Computed values

compound, space group, method, remark, result
SnIn2Te4, I-4, HSE06 with spin–orbit coupling, -, intrinsic Seebeck coefficient along the a axis at 600 K 163 μV/K; intrinsic Seebeck coefficient along the a axis at 900 K 104 μV/K; undoped c-axis Seebeck coefficient at 600 K -566 μV/K; undoped c-axis Seebeck coefficient at 900 K -399 μV/K
MoW2Se4S2, P3m1, HSE06 with spin–orbit coupling, -, intrinsic Seebeck coefficient along the a axis at 600 K -202 μV/K; intrinsic Seebeck coefficient along the a axis at 900 K -165 μV/K
GeP7, P21/c, r2SCAN with spin–orbit coupling, "The undoped crystal's own electrons and holes change the coefficient by 10 μV/K or more up to 10¹⁹ per cm³ at 900 K, and the second set's often at heavier doping and lower temperature too. Those values hang on the gap, and on giving electrons and holes the same relaxation time. r2SCAN usually makes a gap too narrow. HSE06 gives these bands a gap of 1.12 eV", "S (undoped, 600 K) 100 μV/K; S (undoped, 900 K) 94 μV/K"
AuNa2, I4/mcm, r2SCAN with spin–orbit coupling, "The undoped crystal's own electrons and holes change the coefficient by 10 μV/K or more up to 10²¹ per cm³ at 300 K, up to 10²¹ at 600 K and up to 10²¹ at 900 K, and the second set's often at heavier doping and lower temperature too. Those values, of which some even have their sign reversed, hang on the overlap, and on giving electrons and holes the same relaxation time. r2SCAN can close a real gap", intrinsic Seebeck coefficient along the a axis at room temperature -4 μV/K; intrinsic Seebeck coefficient along the a axis at 600 K -9 μV/K; intrinsic Seebeck coefficient along the a axis at 900 K -13 μV/K; undoped c-axis Seebeck coefficient at room temperature -1 μV/K; undoped c-axis Seebeck coefficient at 600 K -1 μV/K; undoped c-axis Seebeck coefficient at 900 K -1 μV/K